* monoclinic As1 B1 Ni3 (C2/m): r2SCAN shortest B–B distance 1.90 Å, shortest Ni–B distance 2.03 Å, shortest Ni–As distance 2.30 Å
* orthorhombic Ir1 Rh2 V1 (Amm2): r2SCAN shortest Rh–Rh distance 2.65 Å, shortest V–Ir distance 2.65 Å, shortest V–Rh distance 2.65 Å
* CdZrBr6 (P-31c): r2SCAN+rVV10 shortest Zr–Br distance 2.64 Å, shortest Cd–Br distance 2.77 Å
* orthorhombic H1 Nb1 O5 Ti1 (Pnma): r2SCAN+rVV10 shortest O–H distance 1.01 Å, shortest Nb–O distance 1.73 Å, shortest Ti–O distance 1.76 Å
* tetragonal Al2 Au1 Ti2 (P4/mbm): r2SCAN shortest Au–Al distance 2.48 Å, shortest Ti–Al distance 2.73 Å
* tetragonal Ba2 F11 Mn2 Rb1 (I4/mmm): r2SCAN+U shortest Mn–F distance 1.87 Å, shortest Ba–F distance 2.81 Å, shortest Rb–F distance 3.08 Å
* orthorhombic Al1 Ga2 La1 (Amm2): r2SCAN shortest Al–Al distance 2.71 Å, shortest Ga–Al distance 2.72 Å, shortest Ga–Ga distance 2.75 Å, shortest La–Ga distance 3.17 Å
* In(NO3)3·5H2O (C2/c): r2SCAN+rVV10 shortest H–O distance 0.97 Å, shortest N–O distance 1.22 Å, shortest In–O distance 2.15 Å
* triclinic C$_{16}$H$_{22}$N$_{2}$O$_{20}$P$_{4}$Zn$_{3}$ (P-1): r2SCAN+rVV10 shortest H–O distance 0.97 Å, shortest N–H distance 1.04 Å, shortest H–C distance 1.08 Å, shortest C–O distance 1.24 Å, shortest C–C distance 1.38 Å, shortest P–O distance 1.50 Å
* orthorhombic Cr1 H7 Mg3 (Cmcm): r2SCAN shortest Cr–H distance 1.68 Å, shortest Mg–H distance 1.92 Å
* Y3Au2Ga3 (Cmcm): r2SCAN shortest Au–Ga distance 2.59 Å, shortest Y–Ga distance 3.04 Å
* monoclinic C$_{3}$H$_{10}$NBr (P2$_{1}$/m): r2SCAN+rVV10 shortest H–N distance 1.05 Å, shortest C–H distance 1.09 Å, shortest H–Br distance 2.22 Å
* PtCu2Au8 (C2/m): r2SCAN shortest Cu–Au distance 2.69 Å, shortest Pt–Au distance 2.81 Å
* tetragonal Ga2 Pd9 Y1 (P4/mmm): r2SCAN shortest Pd–Ga distance 2.71 Å, shortest Pd–Pd distance 2.71 Å, shortest Y–Pd distance 2.84 Å
* CrSiSe2F (P4/mmm): r2SCAN shortest Si–F distance 1.84 Å, shortest Si–Se distance 2.44 Å, shortest Cr–Se distance 3.06 Å
* Zr6RuSb2 (P-62m): r2SCAN shortest Zr–Ru distance 2.66 Å, shortest Zr–Sb distance 3.01 Å
* C6H10O3 (C2/c): r2SCAN+rVV10 shortest H–O distance 0.99 Å, shortest C–H distance 1.09 Å, shortest C–O distance 1.23 Å
* tetragonal Co1 N1 Sr1 (P4$_{2}$/mmc): r2SCAN shortest Co–N distance 1.81 Å, shortest Sr–N distance 2.65 Å
* tetragonal Ba4 Mg1 Sr15 (P4/mmm): r2SCAN shortest Sr–Mg distance 3.96 Å, shortest Sr–Sr distance 3.96 Å, shortest Ba–Sr distance 4.18 Å
* AgPb2Cl5 (C2/c): r2SCAN+rVV10 shortest Ag–Cl distance 2.68 Å, shortest Pb–Cl distance 2.83 Å
* monoclinic Cl8 Hf1 Zn2 (C2/m): r2SCAN+rVV10 shortest Zn–Cl distance 2.26 Å, shortest Hf–Cl distance 2.38 Å
* rhombohedral Ir1 O12 Pm6 (R-3): r2SCAN shortest Ir–O distance 1.96 Å, shortest Pm–O distance 2.28 Å
* tetragonal Co2 Pt1 Zr1 (P4/mmm): r2SCAN shortest Co–Co distance 2.72 Å, shortest Zr–Pt distance 2.72 Å
* Mg2Ag (P-62m): r2SCAN shortest Mg–Ag distance 2.79 Å
* tetragonal Ag1 Au1 Cs2 H6 (I4/mmm): r2SCAN shortest Au–H distance 1.64 Å, shortest Ag–H distance 1.69 Å, shortest Cs–H distance 3.22 Å
* rhombohedral Np1 Rb3 Se8 Y3 (R-3m): r2SCAN+rVV10 shortest Np–Se distance 2.84 Å, shortest Y–Se distance 2.87 Å, shortest Rb–Se distance 3.42 Å
* triclinic C$_{24}$H$_{16}$Cl$_{2}$Cu$_{2}$N$_{2}$O$_{2}$ (P-1): r2SCAN+rVV10 shortest H–C distance 1.08 Å, shortest N–C distance 1.32 Å, shortest C–C distance 1.36 Å, shortest C–O distance 1.36 Å, shortest N–Cu distance 1.93 Å, shortest Cu–Cl distance 2.28 Å
* cubic Ir1 Ni8 S8 (Fm-3m): r2SCAN shortest Ni–S distance 2.13 Å, shortest Ir–S distance 2.40 Å
* hexagonal As1 In1 N2 Zr4 (P-6m2): r2SCAN shortest Zr–N distance 2.28 Å, shortest Zr–As distance 2.71 Å, shortest Zr–In distance 3.13 Å
* C9H6FeO8 (P-1): r2SCAN+rVV10 shortest H–C distance 1.09 Å, shortest C–O distance 1.14 Å, shortest Fe–C distance 1.80 Å
* tetragonal Ga1 La2 Pd3 Sn4 (P-4m2): r2SCAN shortest Pd–Sn distance 2.60 Å, shortest Ga–Sn distance 2.73 Å, shortest La–Sn distance 3.45 Å
* tetragonal Ni4 Sb1 Sn3 Sr2 (P-4m2): r2SCAN shortest Ni–Sn distance 2.56 Å, shortest Ni–Sb distance 2.59 Å, shortest Sr–Ni distance 3.36 Å